Relaxed structures from a DFT study of the reaction O-H* + O-Ti(OtBu)3* → (O)2Ti(OtBu)2* + tBuOH (later ligand exchange; following O-H* + Ti(OtBu)4 → O-Ti(OtBu)3* + tBuOH; the grafted Ti is bonded to one O and one OH of the surface) on hydroxylated anatase TiO2(001), with 4.7 terminal OH per nm²

They can include metastable forms and reference structures, such as a clean host or a free molecule. Learned potentials proposed many of the starting structures, and made any amorphous part.

A slab (C12H38O81Ti37), relaxed in r2SCAN+rVV10 with the first 63 atoms held:
168
Lattice="11.3252 0 0 0 11.3252 0 0 0 30" pbc="T T F"
H 8.209 0.358 6
H 1.219 0.565 6.51
H 5.074 3.08 6.616
O 7.602 0.597 6.709
H 11.316 2.146 6.725
O 0.296 0.587 6.818
O 3.492 0.589 6.821
H 3.692 1.567 6.768
H 7.426 2.144 6.76
O 11.254 3.138 6.787
O 4.137 3.077 6.883
O 7.269 3.125 6.881
O 0.017 5.879 7.621
O 3.733 5.895 7.627
O 7.56 5.909 7.598
O 11.28 9.149 7.622
O 3.805 9.166 7.598
O 7.571 9.197 7.658
Ti 11.31 4.165 8.206
Ti 3.755 10.856 8.22
Ti 7.536 10.867 8.233
Ti 3.772 4.221 8.28
Ti 7.527 4.213 8.252
Ti 11.322 10.812 8.269
Ti -0.001 7.499 8.414
Ti 3.772 7.538 8.405
Ti 7.549 7.511 8.417
O 5.666 11.151 8.643
O 1.909 3.917 8.657
O 9.411 4.004 8.693
O 9.453 11.131 8.65
O 5.644 4.198 8.778
O 5.663 7.532 8.775
O 9.434 7.519 8.785
O 1.884 7.566 8.78
O 1.871 10.9 8.752
O 3.765 3.738 10.233
O 7.541 3.722 10.218
O 11.323 3.737 10.187
O 7.551 11.246 10.197
O 11.315 11.25 10.237
O 3.781 11.277 10.204
O 3.774 7.502 10.328
O 7.546 7.479 10.333
O 11.324 7.494 10.337
Ti 1.874 3.714 10.639
Ti 9.431 3.734 10.633
Ti 5.655 11.305 10.639
Ti 9.438 11.298 10.65
Ti 5.659 3.75 10.664
Ti 1.887 7.501 10.727
Ti 5.658 7.518 10.728
Ti 9.437 7.509 10.728
Ti 1.89 11.271 10.658
O 1.876 1.839 11.058
O 5.665 1.846 11.059
O 9.434 1.844 11.06
O 1.883 5.615 11.093
O 5.657 5.631 11.125
O 9.435 5.617 11.103
O 1.894 9.389 11.119
O 5.66 9.404 11.093
O 9.427 9.398 11.096
O 5.649 11.285 12.603
O 9.425 11.295 12.635
O 1.876 3.722 12.673
O 5.659 3.722 12.692
O 9.431 3.724 12.68
O 1.883 7.515 12.667
O 5.664 7.513 12.702
O 9.435 7.509 12.685
O 1.881 11.296 12.656
Ti 1.882 9.414 13.04
Ti 5.657 9.408 13.031
Ti 9.43 9.413 13.031
Ti 5.649 1.828 13.076
Ti 1.873 1.86 13.105
Ti 9.414 1.862 13.098
Ti 1.886 5.613 13.091
Ti 5.684 5.586 13.128
Ti 9.434 5.6 13.125
O 3.769 9.412 13.435
O 7.544 9.4 13.423
O 11.319 9.404 13.431
O 3.755 1.839 13.528
O 7.538 1.826 13.513
O 11.303 1.818 13.545
O 0.006 5.594 13.535
O 3.788 5.619 13.533
O 7.549 5.598 13.574
O 5.659 1.406 14.966
O 1.903 6.079 14.973
O 1.88 9.421 14.994
O 9.431 9.418 14.978
O 5.658 9.467 14.978
O 1.874 1.7 15.091
O 9.386 1.665 15.087
O 5.645 5.765 15.14
O 9.465 5.903 15.063
Ti 7.543 9.386 15.347
Ti 3.771 9.43 15.357
Ti 11.317 9.429 15.352
Ti 3.777 1.407 15.496
Ti 7.519 1.378 15.489
Ti 11.312 1.447 15.512
Ti 0.026 6.124 15.491
Ti 3.779 6.105 15.471
Ti 7.573 6.029 15.584
O 3.823 7.778 16.128
O 7.518 7.761 16.138
O 7.578 11.039 16.136
O 11.298 11.092 16.133
O 11.313 7.812 16.159
O 3.728 11.055 16.167
O 4.094 2.52 16.848
O 7.09 2.473 16.924
O 11.192 2.566 16.926
H 3.836 3.488 16.907
H 0.148 4.048 16.912
O 0.289 5.05 16.882
O 3.365 4.967 16.872
O 7.746 5.016 16.987
H 6.121 2.562 17.052
H 2.412 4.967 17.087
H 10.409 2.532 17.586
H 9.758 6.931 18.047
H 9.606 11.287 18.125
Ti 7.925 3.883 18.493
O 9.269 2.553 18.619
H 8.004 0.226 18.83
H 4.815 5.674 18.765
H 8.37 7.645 18.88
C 9.073 0.196 19.048
H 0.277 1.214 19.004
C 9.394 7.288 19.009
H 3.685 3.472 19.161
O 6.343 3.573 19.28
H 11.237 5.26 19.255
H 10.023 8.125 19.321
C 9.539 1.532 19.612
O 8.622 5.108 19.58
C 5.223 5.642 19.775
H 6.169 6.186 19.794
H 9.26 10.72 19.767
C 11.039 1.516 19.888
C 9.446 6.172 20.044
H 0.055 2.506 20.195
C 4.131 3.411 20.152
C 5.436 4.196 20.209
C 10.863 5.634 20.208
H 4.313 2.36 20.382
H 4.521 6.14 20.447
H 0.204 6.426 20.557
H 11.259 0.809 20.69
H 7.701 1.868 20.698
C 8.775 1.867 20.887
H 3.424 3.811 20.881
H 10.875 4.825 20.941
H 9.065 2.85 21.263
H 7.866 6.994 21.28
C 8.896 6.65 21.384
C 6.037 4.125 21.607
H 7.019 4.595 21.621
H 8.988 1.123 21.657
H 9.501 7.478 21.759
H 6.137 3.088 21.93
H 8.924 5.845 22.121
H 5.391 4.644 22.317

A slab (C12H38O81Ti37), relaxed in r2SCAN+rVV10 with the first 63 atoms held:
168
Lattice="11.3252 0 0 0 11.3252 0 0 0 30" pbc="T T F"
H 8.209 0.358 6
H 1.219 0.565 6.51
H 5.074 3.08 6.616
O 7.602 0.597 6.709
H 11.316 2.146 6.725
O 0.296 0.587 6.818
O 3.492 0.589 6.821
H 3.692 1.567 6.768
H 7.426 2.144 6.76
O 11.254 3.138 6.787
O 4.137 3.077 6.883
O 7.269 3.125 6.881
O 0.017 5.879 7.621
O 3.733 5.895 7.627
O 7.56 5.909 7.598
O 11.28 9.149 7.622
O 3.805 9.166 7.598
O 7.571 9.197 7.658
Ti 11.31 4.165 8.206
Ti 3.755 10.856 8.22
Ti 7.536 10.867 8.233
Ti 3.772 4.221 8.28
Ti 7.527 4.213 8.252
Ti 11.322 10.812 8.269
Ti -0.001 7.499 8.414
Ti 3.772 7.538 8.405
Ti 7.549 7.511 8.417
O 5.666 11.151 8.643
O 1.909 3.917 8.657
O 9.411 4.004 8.693
O 9.453 11.131 8.65
O 5.644 4.198 8.778
O 5.663 7.532 8.775
O 9.434 7.519 8.785
O 1.884 7.566 8.78
O 1.871 10.9 8.752
O 3.765 3.738 10.233
O 7.541 3.722 10.218
O 11.323 3.737 10.187
O 7.551 11.246 10.197
O 11.315 11.25 10.237
O 3.781 11.277 10.204
O 3.774 7.502 10.328
O 7.546 7.479 10.333
O 11.324 7.494 10.337
Ti 1.874 3.714 10.639
Ti 9.431 3.734 10.633
Ti 5.655 11.305 10.639
Ti 9.438 11.298 10.65
Ti 5.659 3.75 10.664
Ti 1.887 7.501 10.727
Ti 5.658 7.518 10.728
Ti 9.437 7.509 10.728
Ti 1.89 11.271 10.658
O 1.876 1.839 11.058
O 5.665 1.846 11.059
O 9.434 1.844 11.06
O 1.883 5.615 11.093
O 5.657 5.631 11.125
O 9.435 5.617 11.103
O 1.894 9.389 11.119
O 5.66 9.404 11.093
O 9.427 9.398 11.096
O 5.647 11.285 12.604
O 9.429 11.294 12.635
O 1.876 3.723 12.672
O 5.664 3.721 12.692
O 9.429 3.723 12.68
O 1.883 7.516 12.659
O 5.668 7.514 12.701
O 9.434 7.506 12.689
O 1.887 11.295 12.658
Ti 1.887 9.415 13.041
Ti 5.66 9.408 13.033
Ti 9.431 9.412 13.031
Ti 5.652 1.827 13.078
Ti 1.878 1.863 13.105
Ti 9.417 1.861 13.097
Ti 1.885 5.617 13.086
Ti 5.686 5.586 13.127
Ti 9.431 5.597 13.128
O 3.773 9.404 13.438
O 7.546 9.407 13.427
O 11.323 9.399 13.428
O 3.759 1.841 13.532
O 7.539 1.819 13.514
O 11.306 1.815 13.541
O 0.003 5.59 13.539
O 3.786 5.614 13.527
O 7.55 5.6 13.574
O 5.662 1.408 14.974
O 1.901 6.134 14.951
O 1.884 9.412 14.994
O 9.433 9.419 14.977
O 5.663 9.474 14.982
O 1.877 1.707 15.092
O 9.39 1.667 15.084
O 5.642 5.783 15.13
O 9.464 5.877 15.079
Ti 11.321 9.419 15.348
Ti 3.774 9.424 15.361
Ti 7.547 9.397 15.353
Ti 3.78 1.405 15.503
Ti 7.525 1.38 15.492
Ti 11.316 1.443 15.505
Ti 0.029 6.115 15.49
Ti 3.771 6.112 15.459
Ti 7.565 6.038 15.587
O 3.833 7.78 16.14
O 7.528 7.771 16.144
O 11.308 11.087 16.117
O 11.305 7.803 16.158
O 7.591 11.044 16.155
O 3.726 11.054 16.169
O 3.317 4.94 16.807
O 4.086 2.508 16.869
O 7.111 2.494 16.915
O 11.186 2.554 16.926
H 3.815 3.473 16.905
H 0.19 4.023 16.898
O 0.374 5.018 16.851
H 2.354 4.933 16.994
O 7.681 5.048 17.011
H 6.143 2.562 17.057
H 10.388 2.565 17.566
H 9.419 7.133 18.014
H 10.482 0.273 18.388
Ti 7.893 3.922 18.52
O 9.28 2.644 18.636
H 10.775 6.316 18.808
H 8.802 0.071 18.91
H 4.221 4.99 18.889
C 9.944 7.005 18.961
C 9.798 0.382 19.231
H 7.258 7.476 19.211
H 0.531 2.204 19.298
O 6.356 3.489 19.325
H 10.342 7.976 19.263
H 3.925 2.527 19.367
O 8.521 5.193 19.594
C 9.762 1.822 19.728
H 5.415 5.929 19.79
C 4.688 5.121 19.863
C 8.988 6.472 20.018
H 10.134 11.042 20.03
C 11.15 2.319 20.12
C 7.789 7.403 20.162
C 4.375 2.676 20.348
C 5.366 3.833 20.307
H 11.101 3.375 20.394
H 8.124 8.403 20.447
H 7.806 1.625 20.624
H 4.885 1.755 20.637
H 3.919 5.412 20.582
C 8.809 1.947 20.908
H 7.102 7.04 20.928
H 0.197 1.754 20.977
H 3.587 2.88 21.075
H 10.551 5.609 21.233
H 8.762 2.981 21.254
C 9.697 6.278 21.353
H 6.839 4.756 21.589
H 9.154 1.323 21.734
C 6.039 4.018 21.662
H 10.06 7.235 21.732
H 6.46 3.08 22.022
H 9.017 5.848 22.091
H 5.307 4.369 22.392

A slab (C12H38O81Ti37), relaxed in r2SCAN+rVV10 with the first 63 atoms held:
168
Lattice="11.3252 0 0 0 11.3252 0 0 0 30" pbc="T T F"
H 8.209 0.358 6
H 1.219 0.565 6.51
H 5.074 3.08 6.616
O 7.602 0.597 6.709
H 11.316 2.146 6.725
O 0.296 0.587 6.818
O 3.492 0.589 6.821
H 3.692 1.567 6.768
H 7.426 2.144 6.76
O 11.254 3.138 6.788
O 4.137 3.077 6.883
O 7.269 3.125 6.881
O 0.017 5.879 7.621
O 3.733 5.895 7.627
O 7.56 5.909 7.598
O 11.28 9.149 7.622
O 3.805 9.166 7.598
O 7.571 9.197 7.658
Ti 11.31 4.165 8.206
Ti 3.755 10.856 8.22
Ti 7.536 10.867 8.233
Ti 3.772 4.221 8.28
Ti 7.527 4.213 8.252
Ti 11.322 10.812 8.269
Ti -0.001 7.499 8.414
Ti 3.772 7.538 8.405
Ti 7.549 7.511 8.417
O 9.453 11.131 8.65
O 5.666 11.151 8.643
O 1.91 3.917 8.657
O 9.411 4.004 8.693
O 5.644 4.198 8.778
O 5.663 7.532 8.775
O 9.434 7.519 8.785
O 1.884 7.566 8.78
O 1.871 10.9 8.752
O 3.765 3.738 10.233
O 7.541 3.722 10.218
O 11.323 3.737 10.187
O 7.551 11.246 10.197
O 11.315 11.25 10.237
O 3.781 11.277 10.204
O 3.774 7.502 10.328
O 7.546 7.479 10.333
O 11.324 7.494 10.337
Ti 1.874 3.714 10.639
Ti 9.431 3.734 10.633
Ti 5.655 11.305 10.639
Ti 9.438 11.298 10.65
Ti 5.659 3.75 10.664
Ti 1.887 7.501 10.727
Ti 5.658 7.518 10.728
Ti 9.437 7.51 10.728
Ti 1.89 11.271 10.658
O 1.876 1.839 11.058
O 5.665 1.846 11.06
O 9.434 1.844 11.06
O 1.883 5.615 11.093
O 5.657 5.632 11.125
O 9.435 5.617 11.103
O 1.894 9.389 11.119
O 5.66 9.404 11.093
O 9.427 9.398 11.096
O 1.884 11.289 12.644
O 5.663 11.284 12.6
O 9.446 11.301 12.644
O 1.879 3.723 12.67
O 5.661 3.728 12.693
O 9.433 3.734 12.681
O 1.887 7.498 12.698
O 5.65 7.514 12.701
O 9.427 7.522 12.661
Ti 1.883 9.404 13.043
Ti 5.662 9.41 13.032
Ti 9.436 9.423 13.03
Ti 1.883 1.839 13.108
Ti 5.666 1.826 13.074
Ti 9.46 1.874 13.108
Ti 1.871 5.583 13.114
Ti 5.647 5.588 13.126
Ti 9.425 5.62 13.092
O 3.774 9.437 13.432
O 7.548 9.421 13.43
O 11.322 9.419 13.43
O 7.566 1.828 13.513
O 3.785 1.855 13.514
O 11.315 5.623 13.53
O 0 1.856 13.551
O 3.756 5.623 13.57
O 7.529 5.617 13.55
O 5.683 1.362 14.951
O 1.917 1.55 15.038
O 9.434 6.084 14.976
O 9.436 9.348 14.98
O 1.885 9.414 14.99
O 5.662 9.418 14.983
O 9.422 1.706 15.109
O 1.839 5.772 15.113
O 5.65 5.757 15.127
Ti 3.774 9.399 15.348
Ti 7.55 9.384 15.355
Ti 11.32 9.414 15.355
Ti 3.804 1.362 15.472
Ti 7.556 1.369 15.457
Ti 3.765 6.025 15.539
Ti 7.553 6.073 15.508
Ti 11.295 6.088 15.498
Ti 0.022 1.44 15.563
O 3.756 7.721 16.094
O 0.049 7.759 16.146
O 7.611 11.032 16.137
O 11.285 11.04 16.142
O 7.495 7.758 16.161
O 3.769 11.01 16.172
O 4.072 2.487 16.816
O 7.134 2.524 16.84
O 0.202 2.468 16.949
H 3.907 3.484 16.913
H 7.627 4.001 16.911
O 7.897 4.965 16.865
O 10.817 4.982 16.904
H 6.178 2.542 17.039
H 9.843 4.899 17.013
O 3.645 4.963 17.01
H 2.861 5.032 17.651
H 2.073 0.429 18.01
H 2.541 7.522 18.271
Ti 0.369 3.614 18.456
O 1.596 5.049 18.613
H 0.101 7.27 18.695
H 8.544 1.763 18.881
H 0.643 11.227 18.907
C 1.702 0.153 18.996
H 3.73 2.012 19.084
H 7.468 3.992 19.194
H 3.726 6.555 19.166
C 2.76 7.059 19.233
O 10.119 3.859 19.268
H 2.248 10.592 19.329
O 1.155 2.417 19.513
C 1.654 6.087 19.623
C 0.319 6.824 19.667
H 9.933 1.284 19.876
C 8.99 1.833 19.874
H 10.83 6.148 19.928
C 1.9 1.298 19.982
H 2.836 7.847 19.985
C 3.367 1.707 20.065
C 9.228 3.293 20.24
C 7.931 4.091 20.174
H 3.971 0.867 20.415
H 8.127 5.149 20.356
H 0.361 7.621 20.413
H 8.312 1.365 20.591
H 3.488 2.535 20.765
H 7.233 3.728 20.932
H 2.921 4.902 20.908
C 1.969 5.433 20.964
H 1.192 4.717 21.238
H 0.323 0.64 21.32
C 1.377 0.919 21.364
H 10.831 2.917 21.635
C 9.87 3.429 21.614
H 2.035 6.188 21.749
H 1.941 0.068 21.752
H 10.027 4.483 21.856
H 1.493 1.753 22.059
H 9.225 2.993 22.379

A slab (C12H38O81Ti37), relaxed in r2SCAN+rVV10 with the first 63 atoms held:
168
Lattice="11.3252 0 0 0 11.3252 0 0 0 30" pbc="T T F"
H 8.209 0.358 6
H 1.219 0.565 6.51
H 5.074 3.08 6.616
O 7.602 0.597 6.709
H 11.316 2.146 6.725
O 0.296 0.587 6.818
O 3.492 0.589 6.821
H 3.692 1.567 6.768
H 7.426 2.144 6.76
O 11.254 3.138 6.787
O 4.137 3.077 6.883
O 7.269 3.125 6.881
O 0.017 5.879 7.621
O 3.733 5.895 7.627
O 7.56 5.909 7.598
O 11.28 9.149 7.622
O 3.805 9.166 7.598
O 7.571 9.197 7.658
Ti 11.31 4.165 8.206
Ti 3.755 10.856 8.22
Ti 7.536 10.867 8.233
Ti 3.772 4.221 8.28
Ti 7.527 4.213 8.252
Ti 11.322 10.812 8.269
Ti -0.001 7.499 8.414
Ti 3.772 7.538 8.405
Ti 7.549 7.511 8.417
O 5.666 11.151 8.643
O 1.909 3.917 8.657
O 9.411 4.004 8.693
O 9.453 11.131 8.65
O 5.644 4.198 8.778
O 5.663 7.532 8.775
O 9.434 7.519 8.785
O 1.884 7.566 8.78
O 1.871 10.9 8.752
O 3.765 3.738 10.233
O 7.541 3.722 10.218
O 11.323 3.737 10.187
O 7.551 11.246 10.197
O 11.315 11.25 10.237
O 3.781 11.277 10.204
O 3.774 7.502 10.328
O 7.546 7.479 10.333
O 11.324 7.494 10.337
Ti 1.874 3.714 10.639
Ti 9.431 3.734 10.633
Ti 5.655 11.305 10.639
Ti 9.438 11.298 10.65
Ti 5.659 3.75 10.664
Ti 1.887 7.501 10.727
Ti 5.658 7.518 10.728
Ti 9.437 7.509 10.728
Ti 1.89 11.271 10.658
O 1.876 1.839 11.058
O 5.665 1.846 11.059
O 9.434 1.844 11.06
O 1.883 5.615 11.093
O 5.657 5.631 11.125
O 9.435 5.617 11.103
O 1.894 9.389 11.119
O 5.66 9.404 11.093
O 9.427 9.398 11.096
O 1.883 11.289 12.645
O 5.661 11.283 12.599
O 9.444 11.301 12.644
O 1.877 3.722 12.671
O 5.659 3.728 12.693
O 9.432 3.734 12.681
O 1.884 7.498 12.698
O 5.648 7.514 12.7
O 9.426 7.522 12.66
Ti 1.881 9.405 13.043
Ti 5.66 9.409 13.032
Ti 9.435 9.424 13.03
Ti 1.88 1.839 13.108
Ti 5.663 1.826 13.073
Ti 9.458 1.875 13.107
Ti 1.869 5.583 13.115
Ti 5.645 5.587 13.127
Ti 9.424 5.62 13.093
O 3.772 9.436 13.431
O 7.547 9.421 13.43
O 11.32 9.42 13.431
O 7.566 1.828 13.512
O -0.001 1.855 13.549
O 3.785 1.854 13.513
O 11.312 5.621 13.532
O 3.754 5.622 13.572
O 7.527 5.616 13.551
O 5.683 1.361 14.95
O 1.916 1.554 15.039
O 9.431 6.091 14.975
O 9.435 9.35 14.98
O 1.884 9.417 14.99
O 5.66 9.421 14.982
O 9.421 1.71 15.108
O 1.837 5.773 15.114
O 5.648 5.759 15.128
Ti 3.772 9.401 15.348
Ti 7.548 9.387 15.354
Ti 11.319 9.417 15.356
Ti 3.805 1.364 15.47
Ti 7.556 1.371 15.456
Ti 3.762 6.026 15.54
Ti 7.551 6.076 15.508
Ti 11.292 6.091 15.498
Ti 0.021 1.443 15.563
O 3.755 7.722 16.093
O 0.048 7.762 16.147
O 7.611 11.034 16.136
O 11.283 11.043 16.143
O 7.491 7.761 16.161
O 3.768 11.012 16.172
O 4.08 2.493 16.811
O 7.133 2.529 16.837
O 0.199 2.472 16.947
H 3.907 3.487 16.913
H 7.627 4.004 16.91
O 7.899 4.968 16.864
O 10.806 4.984 16.9
H 6.176 2.548 17.035
H 9.831 4.903 17.007
O 3.64 4.965 17.012
H 2.855 5.035 17.652
H 2.077 0.453 18.009
H 2.478 7.545 18.242
Ti 0.355 3.623 18.454
O 1.582 5.059 18.608
H 0.051 7.252 18.706
H 8.549 1.747 18.877
H 0.654 11.236 18.907
C 1.71 0.172 18.996
H 3.722 2.046 19.084
H 3.695 6.604 19.122
H 7.448 3.961 19.19
C 2.722 7.09 19.203
O 10.101 3.86 19.259
H 2.266 10.616 19.327
O 1.144 2.43 19.513
C 1.639 6.101 19.614
C 0.293 6.817 19.677
H 9.945 1.283 19.87
C 8.996 1.821 19.869
C 1.899 1.317 19.983
H 10.819 6.13 19.956
H 2.796 7.883 19.95
C 3.362 1.739 20.066
C 9.218 3.284 20.234
C 7.912 4.067 20.17
H 8.096 5.128 20.349
H 3.974 0.904 20.415
H 0.335 7.619 20.417
H 8.324 1.346 20.587
H 3.475 2.569 20.765
H 7.219 3.698 20.929
H 2.947 4.944 20.883
C 1.985 5.456 20.951
H 1.227 4.725 21.237
H 0.326 0.648 21.319
C 1.378 0.933 21.364
H 10.829 2.93 21.625
C 9.861 3.43 21.607
H 2.048 6.213 21.735
H 1.948 0.087 21.752
H 10.004 4.485 21.847
H 1.488 1.768 22.059
H 9.224 2.985 22.374

A slab (C8H28O80Ti37), relaxed in r2SCAN+rVV10 with the first 63 atoms held:
153
Lattice="11.3252 0 0 0 11.3252 0 0 0 30" pbc="T T F"
H 8.209 0.358 6
H 1.219 0.565 6.51
H 5.074 3.08 6.616
O 7.602 0.597 6.709
H 11.316 2.146 6.725
O 0.296 0.587 6.818
O 3.492 0.589 6.821
H 3.692 1.567 6.768
H 7.426 2.144 6.76
O 11.254 3.138 6.787
O 4.137 3.077 6.883
O 7.269 3.125 6.881
O 0.017 5.879 7.621
O 3.733 5.895 7.627
O 7.56 5.909 7.598
O 11.28 9.149 7.622
O 3.805 9.166 7.598
O 7.571 9.197 7.658
Ti 11.31 4.165 8.206
Ti 3.755 10.856 8.22
Ti 7.536 10.867 8.233
Ti 3.772 4.221 8.28
Ti 7.527 4.213 8.252
Ti 11.322 10.812 8.269
Ti -0.001 7.499 8.414
Ti 3.772 7.538 8.405
Ti 7.549 7.511 8.417
O 5.666 11.151 8.643
O 1.909 3.917 8.657
O 9.411 4.004 8.693
O 9.453 11.131 8.65
O 5.644 4.198 8.778
O 5.663 7.532 8.775
O 9.434 7.519 8.785
O 1.884 7.566 8.78
O 1.871 10.9 8.752
O 3.765 3.738 10.233
O 7.541 3.722 10.218
O 11.323 3.737 10.187
O 7.551 11.246 10.197
O 11.315 11.25 10.237
O 3.781 11.277 10.204
O 3.774 7.502 10.328
O 7.546 7.479 10.333
O 11.324 7.494 10.337
Ti 1.874 3.714 10.639
Ti 9.431 3.734 10.633
Ti 5.655 11.305 10.639
Ti 9.438 11.298 10.65
Ti 5.659 3.75 10.664
Ti 1.887 7.501 10.727
Ti 5.658 7.518 10.728
Ti 9.437 7.509 10.728
Ti 1.89 11.271 10.658
O 1.876 1.839 11.058
O 5.665 1.846 11.059
O 9.434 1.844 11.06
O 1.883 5.615 11.093
O 5.657 5.631 11.125
O 9.435 5.617 11.103
O 1.894 9.389 11.119
O 5.66 9.404 11.093
O 9.427 9.398 11.096
O 1.894 11.293 12.65
O 5.656 11.284 12.599
O 9.436 11.301 12.64
O 1.868 3.719 12.673
O 5.663 3.724 12.698
O 9.439 3.726 12.679
O 1.883 7.504 12.69
O 5.655 7.519 12.694
O 9.424 7.514 12.68
Ti 1.887 9.408 13.036
Ti 5.657 9.409 13.03
Ti 9.426 9.419 13.025
Ti 5.665 1.829 13.074
Ti 1.889 1.851 13.107
Ti 9.454 1.871 13.102
Ti 1.861 5.596 13.114
Ti 5.655 5.595 13.129
Ti 9.43 5.608 13.117
O 3.774 9.415 13.435
O 7.541 9.414 13.427
O 11.32 9.411 13.41
O 3.778 1.844 13.522
O 7.567 1.821 13.515
O 11.313 5.616 13.539
O 11.323 1.816 13.558
O 3.756 5.617 13.551
O 7.536 5.613 13.565
O 5.679 1.368 14.951
O 9.438 5.936 15.046
O 1.881 9.437 14.982
O 5.657 9.444 14.988
O 9.433 9.415 14.968
O 1.907 1.645 15.069
O 9.427 1.735 15.12
O 1.861 5.874 15.072
O 5.633 5.852 15.089
Ti 11.317 9.437 15.323
Ti 3.77 9.411 15.354
Ti 7.545 9.405 15.352
Ti 3.802 1.372 15.487
Ti 7.552 1.382 15.463
Ti 3.756 6.077 15.508
Ti 7.545 6.082 15.539
Ti 11.299 6.124 15.536
Ti 0.015 1.444 15.552
O 0.006 7.818 16.128
O 3.746 7.759 16.13
O 7.61 11.052 16.146
O 11.3 11.08 16.118
O 7.533 7.789 16.155
O 3.743 11.03 16.175
O 7.114 2.518 16.85
O 4.138 2.458 16.861
H 4 3.456 16.871
O 3.687 4.951 16.936
O 7.604 5.032 16.947
H 6.155 2.501 17.046
H 7.471 4.042 16.952
O 0.15 2.395 17.062
O 11.239 5.195 17.051
H 2.989 4.852 17.628
Ti 0.266 3.817 18.175
H 8.872 1.701 18.476
O 1.963 4.091 18.817
H 4.606 3.541 19.101
H 7.853 3.93 19.156
H 2.927 1.696 19.269
H 10.126 0.958 19.487
C 9.202 1.539 19.502
O 10.444 3.587 19.506
H 4.214 5.161 19.707
C 4.117 4.092 19.904
H 8.435 0.956 20.017
C 2.652 3.692 20.031
C 2.517 2.18 20.157
C 9.415 2.87 20.208
C 8.158 3.728 20.181
H 1.467 1.896 20.262
H 7.343 3.212 20.694
H 8.338 4.681 20.68
H 4.633 3.868 20.839
H 3.058 1.818 21.034
H 2.119 5.5 21.081
C 2.004 4.422 21.2
H 0.942 4.187 21.257
C 9.897 2.662 21.638
H 10.815 2.073 21.657
H 10.084 3.621 22.123
H 2.477 4.125 22.138
H 9.136 2.13 22.211

A slab (C8H28O80Ti37), relaxed in r2SCAN+rVV10 with the first 63 atoms held:
153
Lattice="11.3252 0 0 0 11.3252 0 0 0 30" pbc="T T F"
H 8.209 0.358 6
H 1.219 0.565 6.51
H 5.074 3.08 6.616
O 7.602 0.597 6.709
H 11.316 2.146 6.725
O 0.296 0.587 6.818
O 3.492 0.589 6.821
H 3.692 1.567 6.768
H 7.426 2.144 6.76
O 11.254 3.138 6.787
O 4.137 3.077 6.883
O 7.269 3.125 6.881
O 0.017 5.879 7.621
O 3.733 5.895 7.627
O 7.56 5.909 7.598
O 11.28 9.149 7.622
O 3.805 9.166 7.598
O 7.571 9.197 7.658
Ti 11.31 4.165 8.206
Ti 3.755 10.856 8.22
Ti 7.536 10.867 8.233
Ti 3.772 4.221 8.28
Ti 7.527 4.213 8.252
Ti 11.322 10.812 8.269
Ti -0.001 7.499 8.414
Ti 3.772 7.538 8.405
Ti 7.549 7.511 8.417
O 5.666 11.151 8.643
O 1.909 3.917 8.657
O 9.411 4.004 8.693
O 9.453 11.131 8.65
O 5.644 4.198 8.778
O 5.663 7.532 8.775
O 9.434 7.519 8.785
O 1.884 7.566 8.78
O 1.871 10.9 8.752
O 3.765 3.738 10.233
O 7.541 3.722 10.218
O 11.323 3.737 10.187
O 7.551 11.246 10.197
O 11.315 11.25 10.237
O 3.781 11.277 10.204
O 3.774 7.502 10.328
O 7.546 7.479 10.333
O 11.324 7.494 10.337
Ti 1.874 3.714 10.639
Ti 9.431 3.734 10.633
Ti 5.655 11.305 10.639
Ti 9.438 11.298 10.65
Ti 5.659 3.75 10.664
Ti 1.887 7.501 10.727
Ti 5.658 7.518 10.728
Ti 9.437 7.509 10.728
Ti 1.89 11.271 10.658
O 1.876 1.839 11.058
O 5.665 1.846 11.059
O 9.434 1.844 11.06
O 1.883 5.615 11.093
O 5.657 5.631 11.125
O 9.435 5.617 11.103
O 1.894 9.389 11.119
O 5.66 9.404 11.093
O 9.427 9.398 11.096
O 5.654 11.284 12.599
O 9.438 11.302 12.641
O 1.866 3.719 12.673
O 5.663 3.724 12.698
O 9.439 3.726 12.679
O 1.878 7.504 12.69
O 5.656 7.519 12.693
O 9.421 7.515 12.679
O 1.894 11.293 12.65
Ti 1.885 9.408 13.037
Ti 5.657 9.409 13.03
Ti 9.425 9.42 13.026
Ti 1.891 1.85 13.109
Ti 5.663 1.828 13.075
Ti 9.456 1.872 13.104
Ti 1.856 5.595 13.112
Ti 5.655 5.595 13.125
Ti 9.427 5.609 13.115
O 3.773 9.411 13.434
O 7.541 9.418 13.427
O 11.319 9.41 13.412
O 3.78 1.847 13.524
O 7.57 1.822 13.517
O 3.753 5.621 13.545
O 11.308 5.615 13.538
O 0 1.818 13.563
O 7.533 5.612 13.564
O 5.681 1.362 14.948
O 9.432 5.944 15.042
O 1.88 9.437 14.982
O 5.657 9.442 14.988
O 9.432 9.412 14.97
O 1.912 1.64 15.07
O 9.431 1.742 15.126
O 1.856 5.869 15.072
O 5.63 5.852 15.086
Ti 11.317 9.435 15.326
Ti 3.77 9.406 15.354
Ti 7.545 9.407 15.352
Ti 3.807 1.367 15.492
Ti 7.555 1.383 15.463
Ti 3.752 6.074 15.495
Ti 7.541 6.084 15.537
Ti 11.293 6.123 15.534
Ti 0.021 1.446 15.558
O 0.007 7.817 16.131
O 3.743 7.754 16.129
O 7.612 11.053 16.148
O 11.299 11.081 16.118
O 7.528 7.789 16.155
O 3.745 11.023 16.176
O 7.109 2.521 16.845
O 4.152 2.441 16.871
H 4.021 3.437 16.884
H 7.463 4.044 16.947
O 3.681 4.934 16.916
O 7.597 5.034 16.946
O 11.209 5.181 17.039
O 0.183 2.395 17.07
H 6.151 2.493 17.052
H 2.934 4.813 17.554
Ti 0.267 3.822 18.18
H 8.862 1.741 18.424
O 1.948 4.168 18.817
H 7.835 3.963 19.149
H 4.636 4.302 19.124
H 3.289 6.419 19.201
H 10.117 0.985 19.425
C 9.19 1.561 19.447
O 10.421 3.619 19.492
H 3.967 2.8 19.784
H 8.423 0.967 19.948
C 4.053 3.876 19.941
C 2.67 4.513 20.025
C 2.763 6.033 20.076
H 1.766 6.476 20.108
C 9.396 2.879 20.179
C 8.135 3.732 20.169
H 7.321 3.197 20.663
H 8.308 4.671 20.697
H 4.592 4.055 20.874
H 3.311 6.347 20.967
H 1.817 2.885 21.155
C 1.906 3.971 21.222
H 0.905 4.399 21.268
H 10.796 2.052 21.608
C 9.878 2.641 21.604
H 10.066 3.589 22.11
H 2.435 4.217 22.144
H 9.116 2.097 22.164
